Computed values

Formula, Symmetry, Case, Functional, Remark, Result
bare amorphous HfO2, -, surface Hf atom (bonded to 5 O; 1.9 Å below the surface's top heavy atom; one of 3 alike), r2SCAN on r2SCAN+rVV10 geometries, "one small patch, and a learned potential made the glass", "ground-state Bader charge of Hf 2.57 e; Bader charge on Hf in the core-hole state, including the charge of the hole 2.72 e; initial-state Hf 4f7/2 CLS range over like atoms (max − min) 0.56 eV"
α-cristobalite SiO2(101) with 4.9 Q³ silanols/nm², -, "Hf atom (in Cl3Hf; bonded to 3 Cl, and to 2 O of the surface) of the adsorbed product of the step O-H* + HfCl4 → O-HfCl3* + HCl, 0.61 nm⁻² coverage", r2SCAN on r2SCAN+rVV10 geometries, the product may have lower forms, "ground-state Bader charge of Hf 2.47 e; Bader charge on Hf in the core-hole state, including the charge of the hole 2.52 e; increase in the adsorbate's Bader electron population with the core hole (an overestimate of the charge transfer) 0.30"
ordered Hf0.5Zr0.5O2, Pc, "V_O-V_O complex, ferroelectric orthorhombic phase with alternating (001) planes of Hf and Zr, q = 0, at the O site neighboring 2 Hf at 2.12–2.24 Å and 2 Zr at 2.15–2.26 Å", DFT-r2SCAN, the vacancy's electrons may be shared out unevenly, Bader partial charge q on one hafnium atom lying 1.7 Å from the defect center 2.14 e; Bader partial charge q on one zirconium atom lying 1.7 Å from the defect center 1.87 e; Bader partial charge q on one oxygen atom lying 2.3 Å from the defect center -1.35 e; mean Bader charge per atom for 2 O atoms lying 2.7 Å from the defect center -1.36 e; mean Bader charge per atom for 2 O atoms lying 2.9 Å from the defect center -1.36 e; Bader partial charge q on one zirconium atom lying 2.9 Å from the defect center 2.09 e